* double perovskite La$_2$CoTiO$_6$: r2SCAN+U electron mass parallel to the b-axis 5.6 m₀, electron effective mass along a direction 5° from the reciprocal axis c* 19 m₀, electron mass 5° off the a-axis 34 m₀
* LaPuBr6 (R-3): r2SCAN+rVV10 in-plane (ab) electron effective mass 19 m₀, electron effective mass along [001] 16 m₀
* Ta$_9$O$_{21}$(AsO$_4$) (I$\bar{4}$): r2SCAN in-plane (ab) electron effective mass 0.85 m₀, electron effective mass along [001] 2.1 m₀
* Li(NH$_3$)At (P2$_1$): r2SCAN+rVV10 m$_e$* (⊥ ab) 0.30 m₀, electron mass parallel to the a-axis 0.32 m₀, electron mass parallel to the b-axis 0.33 m₀